Simulation summary

Task: estimate the r2SCAN result for GaRuNiV in I-4m2, no. 119.
Answer: partial DOS of V 3d states at EF per eV and V atom 0.69, partial DOS of Ni 3d states at EF per eV and Ni atom 0.41, partial DOS of Ru 4d states at EF per eV and Ru atom 0.16, partial DOS of Ga 4s states at EF per eV and Ga atom 0.003 and partial DOS of Ga 4p states at EF per eV and Ga atom 0.10

Q: What does r2SCAN give for Zn9Au2Zr3 in Immm, no. 71?
A: The partial DOS of Zr 4d states at EF per eV and Zr atom is 1.11, the partial DOS of Au 5d states at EF per eV and Au atom is 0.078 and the partial DOS of Zn 3d states at EF per eV and Zn atom is 0.012.